rVV10 run on Ga2Ge2Te5 [P-3m1] (remark: without LO-TO splitting) finished: highest zone-center phonon = 163 cm-1
HSE06@PBE run on Mg3ZnO4 [Pm-3m], -4.5% uniaxial strain along [111], other dimensions held finished: theoretical smallest direct gap = 5.065 eV